[LC-ωPBE-D3(BJ)/SMD//B3LYP-D4] aqueous etching reaction in which HF acts with HCl to split the Si–N bond of Si(NH2)(OH)2-NH2 (a model cluster for Si3N4), microsolvated with 3 more H2O, 1 mol/L etchant, pre-formed etchant complex, another alternative beyond the first, associative (remark: this method missed its lab check; ωB97M-V's Si-N barriers are far below those from measured etch rates): largest free energy barrier at 25 °C measured from the reactants or any preceding minimum = 50.1 kJ mol⁻¹
[r2SCAN-D4/SMD//B3LYP-D4] aqueous etch step in which acetic acid breaks the Zr-O bond of the ZrO2 model cluster Zr(OH)3-OZr(OH)3, 1 M etchant, 3 more waters treated explicitly, bond from the metal to the incoming group forms first (remark: this method missed its lab check; the metal has fewer neighbors than in many solids, so may react far more easily than its film; the metal may hold too few waters; ωB97M-V's barriers on metals are below measured ones; forms with a further bridge, which can be much lower, were left out): largest free energy barrier at 25 °C measured from the reactants or any preceding minimum = 43.1 kJ mol⁻¹, log10 k (Eyring, per bond, k in s⁻¹, 25 °C, 1 M etchant) = 5.2
[r2SCAN-D4/SMD//B3LYP-D4] HF-mediated scission of the Si–O bond of Si(CH2CH2CF3)(OH)2-OSiH3, a cluster model of a low-κ film or a silane monolayer, in water, 1 M etchant, 3 more waters treated explicitly, associative channel (remark: this method missed its lab check): largest free energy barrier at 25 °C measured from the reactants or any preceding minimum = 56.7 kJ mol⁻¹, log10 k (Eyring, per bond, k in s⁻¹, 25 °C, 1 M etchant) = 2.9
[r2SCAN-D4/SMD//B3LYP-D4] Si-N bond cleavage in Si(NH2)2(OH)-N(SiH3)2 (silicon nitride cluster model) by HO2⁻ in water, O-O bond of HO2⁻ retained, explicit solvation by 3 further H2O, 1 mol dm⁻³ etchant, associative mechanism as an alternative to the lowest route found (remark: this method missed its lab check; ωB97M-V's Si-N barriers are far below those from measured etch rates): largest free energy barrier at 25 °C measured from the reactants or any preceding minimum = 55.9 kJ mol⁻¹
[ωB97M-V/SMD//B3LYP-D4] breaking of the In-N bond in a cluster model of InN, In(OH)F(H2O)-NHIn(OH)2(H2O), by HF with H3O⁺ participation in the aqueous phase, explicit solvation by 3 extra waters, 1 molar etchant in preassociated form, bond from metal to entering group formed first (remark: this method missed its lab check; the metal has fewer neighbors than in many solids, so may react far more easily than its film; the metal may hold too few waters; ωB97M-V's barriers on metals are below measured ones; forms with a further bridge, which can be much lower, were left out): largest free energy barrier at 25 °C measured from the reactants or any preceding minimum = 73.8 kJ mol⁻¹, log₁₀(k_TST/s⁻¹) per bond (25 °C, [preassociated etchant] = 1 M) = -0.1
[r2SCAN-D4/SMD//B3LYP-D4] the aqueous cleavage of the Si-O bond of Si(NH2)(OH)2-OSiH3 (a cluster model of silicon oxynitride) by water (helped by NH3), 3 further explicit waters, etchant at 1 mol/L, associative path (remark: this method missed its lab check; probably overstates the barrier, as another protonated group would leave first): activation free energy at 25 °C (largest rise from the reactants or any earlier minimum, on or off the pathway) = 52.9 kJ mol⁻¹, log10 k (Eyring, per bond, k in s⁻¹, 25 °C, 1 M etchant) = 3.5
[r2SCAN-D4/SMD//B3LYP-D4] the aqueous cleavage of the Si-H bond of Si(OH)3-H by HF2⁻ with NH4⁺, 3 further explicit waters, etchant at 1 mol/L, its parts already together, associative path (remark: this method missed its lab check): largest free energy barrier at 25 °C measured from the reactants or any preceding minimum = 48.4 kJ mol⁻¹, log₁₀(k_TST/s⁻¹) per bond (25 °C, [preassociated etchant] = 1 M) = 4.3
[ωB97M-V/SMD//B3LYP-D4] Cl⁻-induced Ta–O bond scission in the Ta2O5 model cluster TaO(OH)2-OTaO(OH)2 in water, 1 M etchant, 3 extra explicit solvent waters, competing path to the lowest found, bond from metal to incoming group forms first (remark: this method missed its lab check; the metal has fewer neighbors than in many solids, so may react far more easily than its film; the metal may hold too few waters; ωB97M-V's barriers on metals are below measured ones; forms with a further bridge, which can be much lower, were left out): largest free energy barrier at 25 °C measured from the reactants or any preceding minimum = 65.9 kJ mol⁻¹
[PBE0-D3(BJ)/SMD//B3LYP-D4] Zr(OH)3-OZr(OH)3 + NH2OH(aq) (Zr–O cleavage, attack via the etchant's O, ZrO2 cluster model), 1 M etchant, 3 more waters treated explicitly, bond from the metal to the incoming group forms first (remark: this method missed its lab check; the metal has fewer neighbors than in many solids, so may react far more easily than its film; the metal may hold too few waters; ωB97M-V's barriers on metals are below measured ones; forms with a further bridge, which can be much lower, were left out): largest free energy barrier at 25 °C measured from the reactants or any preceding minimum = 44.1 kJ mol⁻¹, log10 k (Eyring, per bond, k in s⁻¹, 25 °C, 1 M etchant) = 5.1
[ωB97M-V/SMD//B3LYP-D4] the aqueous cleavage of the Si-Ge bond of Si(OH)3-GeH3 (a cluster model of SiGe) by F⁻ with NH4⁺, 3 further explicit waters, etchant at 1 mol/L, its parts already together, associative path (remark: this method missed its lab check; ωB97M-V's barriers for Ge and SiGe are far above those from measured etch rates): largest free energy barrier at 25 °C measured from the reactants or any preceding minimum = 32.1 kJ mol⁻¹, log₁₀(k_TST/s⁻¹) per bond (25 °C, [preassociated etchant] = 1 M) = 7.2
[ωB97M-V/C-PCM//B3LYP-D4] the aqueous cleavage of the Si-N bond of SiF3-NHSiH3 (a cluster model of silicon nitride) by F⁻, 4 further explicit waters, etchant at 1 mol/L, associative path (remark: this method missed its lab check; ωB97M-V's Si-N barriers are far below those from measured etch rates): largest free energy barrier at 25 °C measured from the reactants or any preceding minimum = 41.0 kJ mol⁻¹, log10 k (Eyring, per bond, k in s⁻¹, 25 °C, 1 M etchant) = 5.6
[DLPNO-CCSD(T)/CBS//B3LYP-D4 plus ωB97M-V/SMD solvation] cleavage of Si(OH)3-SiH2PH2 at its Si-Si bond by OH⁻ in water, as a cluster model for phosphorus-doped silicon, 1 M etchant, 3 more waters treated explicitly, associative channel (remark: this method missed its lab check): largest free energy barrier at 25 °C measured from the reactants or any preceding minimum = 58.3 kJ mol⁻¹, log10 k (Eyring, per bond, k in s⁻¹, 25 °C, 1 M etchant) = 2.6
[PBE0-D3(BJ)/SMD//B3LYP-D4] Si–N bond cleavage in Si(NHSiH3)(OH)2-NHSiH3 (a silicon nitride cluster model) by HF2⁻ with NH4⁺ in aqueous solution, microsolvated with 3 more H2O, 1 mol/L etchant, pre-formed etchant complex, another alternative beyond the first, associative (remark: this method missed its lab check; ωB97M-V's Si-N barriers are far below those from measured etch rates): largest free energy barrier at 25 °C measured from the reactants or any preceding minimum = 57.2 kJ mol⁻¹
[LC-ωPBE-D3(BJ)/SMD//B3LYP-D4] Sc(OH)F(H2O)-NHSc(OH)2(H2O) + H2O2(aq) Sc-N bond-cleavage step without O-O scission, on a cluster model of ScN, 1 M etchant, 3 extra explicit solvent waters, competing path to the lowest found, bond from metal to incoming group forms first (remark: this method missed its lab check; the metal has fewer neighbors than in many solids, so may react far more easily than its film; the metal may hold too few waters; ωB97M-V's barriers on metals are below measured ones; forms with a further bridge, which can be much lower, were left out): largest free energy barrier at 25 °C measured from the reactants or any preceding minimum = 51.1 kJ mol⁻¹
[r2SCAN-D4/SMD//B3LYP-D4] aqueous cleavage of the Si-H bond of Si(OH)-H on an edge of a ten-atom cage cut from silicon and capped with H, as on a (100) face (a cluster model of silicon) by water (helped by NH3), explicit solvation by 3 further H2O, 1 mol dm⁻³ etchant, associative mechanism as an alternative to the lowest route found (remark: this method missed its lab check): largest free energy barrier at 25 °C measured from the reactants or any preceding minimum = 57.5 kJ mol⁻¹
[LC-ωPBE-D3(BJ)/SMD//B3LYP-D4] Ge wet-etch step modeled by Ge-Ge cleavage of the GeH2(GeH3)-GeH3 cluster with HF in water, 1 additional explicit water molecule(s), etchant 1 mol/L, direct mechanism without adduct (remark: this method missed its lab check; ωB97M-V's barriers for Ge and SiGe are far above those from measured etch rates): largest free energy barrier at 25 °C measured from the reactants or any preceding minimum = 203.0 kJ mol⁻¹, log10 k (Eyring, per bond, k in s⁻¹, 25 °C, 1 M etchant) = -22.8
[ωB97M-V/C-PCM//B3LYP-D4] the aqueous cleavage of the Si-O bond of Si(OSiH3)3-OH (a cluster model of SiO2) by NH3, 3 further explicit waters, etchant at 1 mol/L, associative path (remark: this method missed its lab check): largest free energy barrier at 25 °C measured from the reactants or any preceding minimum = 140.7 kJ mol⁻¹, log10 k (Eyring, per bond, k in s⁻¹, 25 °C, 1 M etchant) = -11.8
[r2SCAN-D4/SMD//B3LYP-D4] Si–Si acid hydrolysis of SiHF2-SiH3 (silicon cluster model, aqueous, with H3O⁺), 3 additional explicit water molecules, 1 M etchant, direct pathway without an adduct, not the lowest path found (remark: this method missed its lab check; probably too high, as the hydronium must stay beside the bond): largest free energy barrier at 25 °C measured from the reactants or any preceding minimum = 143.2 kJ mol⁻¹
[ωB97M-V/C-PCM//B3LYP-D4] the aqueous cleavage of the Ti-O bond of TiF3-OSi(OH)3 (a cluster model of a silicate of Ti) by HF, 3 further explicit waters, etchant at 1 mol/L, a path on which the metal first binds the new group (remark: this method missed its lab check; the metal has fewer neighbors than in many solids, so may react far more easily than its film; the metal may hold too few waters; ωB97M-V's barriers on metals are below measured ones; forms with a further bridge, which can be much lower, were left out): largest free energy barrier at 25 °C measured from the reactants or any preceding minimum = 46.4 kJ mol⁻¹, log10 k (Eyring, per bond, k in s⁻¹, 25 °C, 1 M etchant) = 4.7
[r2SCAN-D4/SMD//B3LYP-D4] the aqueous cleavage of the Mo-O bond of MoO2(OH)-OMoO2OH (a cluster model of MoO3) by water, 6 further explicit waters, in pure water, hydrolysis (remark: this method missed its lab check; the metal has fewer neighbors than in many solids, so may react far more easily than its film; the metal may hold too few waters; ωB97M-V's barriers on metals are below measured ones; forms with a further bridge, which can be much lower, were left out): largest free energy barrier at 25 °C measured from the reactants or any preceding minimum = 51.4 kJ mol⁻¹, lg(k/s⁻¹) per bond from Eyring theory in pure H2O at 25 °C = 3.8
[ωB97M-V/SMD//B3LYP-D4] the aqueous cleavage of the Ge-Ge bond of Ge(GeH3)3-GeH3 (a cluster model of germanium) by water (helped by NH3), 3 further explicit waters, etchant at 1 mol/L, direct path with no adduct (remark: this method missed its lab check; ωB97M-V's barriers for Ge and SiGe are far above those from measured etch rates): largest free energy barrier at 25 °C measured from the reactants or any preceding minimum = 152.9 kJ mol⁻¹, log10 k (Eyring, per bond, k in s⁻¹, 25 °C, 1 M etchant) = -14.0, decimal logarithm of the second-order Eyring rate coefficient per bond in dm³ mol⁻¹ s⁻¹ at 25 °C and infinite dilution = -14.0
[DLPNO-CCSD(T)/CBS//B3LYP-D4 plus ωB97M-V/SMD solvation] the aqueous cleavage of the Si-O bond of SiF3-OSiH3 (a cluster model of SiO2) by HF2⁻, 3 further explicit waters, etchant at 1 mol/L, an alternative to the lowest path found, associative path (remark: this method missed its lab check): largest free energy barrier at 25 °C measured from the reactants or any preceding minimum = 24.0 kJ mol⁻¹
[r2SCAN-D4/SMD//B3LYP-D4] aqueous cleavage of the Ge-Si bond of Ge(OH)2-Si on an edge of a ten-atom cage cut from silicon and capped with H, as on a (100) face, with Si elsewhere (a cluster model of SiGe) by OH⁻, 1 M etchant, 3 more waters treated explicitly, associative channel (remark: this method missed its lab check; ωB97M-V's barriers for Ge and SiGe are far above those from measured etch rates): largest free energy barrier at 25 °C measured from the reactants or any preceding minimum = 57.6 kJ mol⁻¹, log10 k (Eyring, per bond, k in s⁻¹, 25 °C, 1 M etchant) = 2.7
[ωB97M-V/SMD//B3LYP-D4] HF2⁻-mediated Si–N bond breaking in the Si(NH2)3-NH2 cluster model of silicon nitride in water, 1 M etchant, 4 more waters treated explicitly, associative channel (remark: this method missed its lab check; ωB97M-V's Si-N barriers are far below those from measured etch rates): largest free energy barrier at 25 °C measured from the reactants or any preceding minimum = 31.5 kJ mol⁻¹, log10 k (Eyring, per bond, k in s⁻¹, 25 °C, 1 M etchant) = 7.3, decimal logarithm of the second-order Eyring rate coefficient per bond in dm³ mol⁻¹ s⁻¹ at 25 °C and infinite dilution = 7.3